{"compound": "YLuSi2O7", "space_group": "C2", "system": "+1.6% uniaxial strain along [001]", "method": "GGA-PBEsol", "m_e* [m_0]": 0.47}
{"compound": "Ga4Se3S", "space_group": "P3m1", "system": "-3% biaxial strain in the (0001) plane", "method": "r2SCAN+D3(BJ)", "m_e* [m_0]": 0.52}
{"compound": "barium hydride iodide", "space_group": "P4/nmm", "system": "+1.12% shear strain between [100] and [001]", "method": "LDA (VWN)", "m_e* [m_0]": 0.45}
{"compound": "YGaN2", "space_group": "Cm", "method": "GGA-PBEsol", "m_e* [m_0]": 0.23}